r2SCAN+rVV10 shifted to the HSE06 gap predicts that PuBr4 (C2/c) has a calculated absorption onset relative to the band gap of 0.08 eV, a direct absorption edge (α = 10 μm⁻¹) of 1.89 eV, an α at 589 nm (direct transitions only) of 7.5 per μm and an ideal PCE at 0.5 μm absorber thickness (direct transitions only) of 29.0 %.
r2SCAN+rVV10 shifted to the HSE06 gap predicts that Tl<sub>3</sub>OI (P6<sub>3</sub>/mmc) has a calculated absorption onset relative to the band gap of 0.06 eV, a direct absorption edge (α = 10 μm⁻¹) of 2.58 eV, an α at 589 nm (direct transitions only) of 3.2 per μm and an ideal PCE at 0.5 μm absorber thickness (direct transitions only) of 24.3 %.
r2SCAN shifted to the HSE06 gap predicts that YZnAsO (P4/nmm) has a calculated absorption onset relative to the band gap of 0.70 eV, a direct absorption edge (α = 10 μm⁻¹) of 2.90 eV, an α at 589 nm (direct transitions only) of 0.072 per μm and an ideal PCE at 0.5 μm absorber thickness (direct transitions only) of 9.1 %.
r2SCAN+rVV10 shifted to the HSE06 gap predicts that K<sub>2</sub>CuBr<sub>2</sub>Cl<sub>2</sub> (Cmmm) has a calculated absorption onset relative to the band gap of 0.14 eV, a direct absorption edge (α = 10 μm⁻¹) of 2.56 eV, an α at 589 nm (direct transitions only) of 0.00 per μm and an ideal PCE at 0.5 μm absorber thickness (direct transitions only) of 7.0 %.
r2SCAN+rVV10 shifted to the HSE06 gap predicts that GaTeSe2 (P1) has a calculated absorption onset relative to the band gap of 0.13 eV, a direct absorption edge (α = 10 μm⁻¹) of 2.45 eV, an α at 589 nm (direct transitions only) of 6.2 per μm and an ideal PCE at 0.5 μm absorber thickness (direct transitions only) of 29.2 %.
r2SCAN+rVV10 shifted to the HSE06 gap gives C<sub>17</sub>H<sub>14</sub>CuN<sub>3</sub>S (P-1) a calculated absorption onset relative to the band gap of 0.01 eV, a direct absorption edge (α = 10 μm⁻¹) of 3.84 eV, an α at 589 nm (direct transitions only) of 0.00 per μm and an ideal PCE at 0.5 μm absorber thickness (direct transitions only) of 18.5 %.
r2SCAN shifted to the HSE06 gap predicts that NaNpOsO6 (P-31c) has a calculated absorption onset relative to the band gap of 0.21 eV, a direct absorption edge (α = 10 μm⁻¹) of 2.48 eV, an α at 589 nm (direct transitions only) of 1.2 per μm and an ideal PCE at 0.5 μm absorber thickness (direct transitions only) of 15.9 %.
r2SCAN+U+rVV10 shifted to the HSE06 gap gives MnH2Br6 (C2/c) a calculated absorption onset relative to the band gap of 0.13 eV, a direct absorption edge (α = 10 μm⁻¹) of 1.28 eV, an α at 589 nm (direct transitions only) of 19 per μm and an ideal PCE at 0.5 μm absorber thickness (direct transitions only) of 23.4 %.
r2SCAN shifted to the HSE06 gap predicts that Cs3Ba2NpO6 (C2/m) has a calculated absorption onset relative to the band gap of 0.04 eV, a direct absorption edge (α = 10 μm⁻¹) of 5.14 eV, an α at 589 nm (direct transitions only) of 0.00 per μm and an ideal PCE at 0.5 μm absorber thickness (direct transitions only) of 5.7 %.
r2SCAN shifted to the HSE06 gap predicts that K3LaO3 (Imma) has a calculated absorption onset relative to the band gap of 0.61 eV, a direct absorption edge (α = 10 μm⁻¹) of 4.15 eV, an α at 589 nm (direct transitions only) of 0.00 per μm and an ideal PCE at 0.5 μm absorber thickness (direct transitions only) of 5.5 %.
r2SCAN+rVV10 shifted to the HSE06 gap gives TlAgScBr6 (C2) a calculated absorption onset relative to the band gap of 0.08 eV, a direct absorption edge (α = 10 μm⁻¹) of 0.79 eV, an α at 589 nm (direct transitions only) of 13 per μm and an ideal PCE at 0.5 μm absorber thickness (direct transitions only) of 21.8 %.
r2SCAN+U+rVV10 shifted to the HSE06 gap gives Fr<sub>2</sub>VBr<sub>6</sub> (I4/mmm) a calculated absorption onset relative to the band gap of 0.29 eV, a direct absorption edge (α = 10 μm⁻¹) of 2.11 eV, an α at 589 nm (direct transitions only) of 9.0 per μm and an ideal PCE at 0.5 μm absorber thickness (direct transitions only) of 21.1 %.